Calculated properties

FeCl2, sheet, on the lattice of FeBr2 / DFT (PBEsol) / net magnetization 1.33 μ_B/atom
PbHg5S6 (Pm) / DFT (PBE) / volume 28.1 A^3/atom